| formula | functional | remark | ΔE_rxn (species adsorbed separately) [eV] |
|---|---|---|---|
| the reaction CC(O)CHC(C)O* → CHC(C)O* + CCO* on Rh(211) | r²SCAN+rVV10//rev-vdW-DF2 | not checked against measurements; the slab's lower magnetic state isn't used | 0.20 |